## ZnS0.0625Te0.9375–Zn0.0625Cd0.9375Se heterointerface grown on ZnS0.0625Te0.9375(001)
HSE06 + SOC results
conduction-band edge of Zn0.0625Cd0.9375Se above that of ZnS0.0625Te0.9375: -1.286 eV
valence-band edge of ZnS0.0625Te0.9375 above that of Zn0.0625Cd0.9375Se: 0.750 eV
calculated Eg(ZnS0.0625Te0.9375): 1.942 eV
calculated Eg(Zn0.0625Cd0.9375Se): 1.406 eV

## Al0.9375Ga0.0625Sb–InAs0.875P0.125 heterointerface grown on InAs(110)
HSE06 + SOC results
conduction-band edge of InAs0.875P0.125 above that of Al0.9375Ga0.0625Sb: -1.302 eV
valence-band edge of Al0.9375Ga0.0625Sb above that of InAs0.875P0.125: 0.327 eV
calculated Eg(Al0.9375Ga0.0625Sb): 1.345 eV
calculated Eg(InAs0.875P0.125): 0.370 eV

## a-La0.8Be0.2O1.4 in contact with 4H-SiC
dielectric-dependent PBE0 results
remark: a learned potential made the glass
calculated Eg (insulator): 5.236 eV

## Ga2AsP(100) [zincblende (110)] with a ZnSe(110) overlayer, coincidence cell 3
r2SCAN+rVV10 with dielectric-dependent hybrid r2SCAN band edges results
remark: this method missed its lab check
valence-band edge of ZnSe above that of Ga2AsP: -1.03 eV
conduction-band edge of ZnSe above that of Ga2AsP: -0.13 eV